Calculated properties

With r2SCAN, we obtain for silver tellurate (Ag2TeO4) (No. 12) a mean net atomic charge of Ag from Bader analysis of 0.67 e, a mean net atomic charge of Te from Bader analysis of 3.28 e and a mean net atomic charge of O from Bader analysis of -1.15 e.

With r2SCAN, we obtain for LaAgSi2 (lanthanum silver silicide) (No. 63) a mean net atomic charge of La from Bader analysis of 1.47 e, a mean net atomic charge of Ag from Bader analysis of -0.32 e and a mean net atomic charge of Si from Bader analysis of -0.57 e.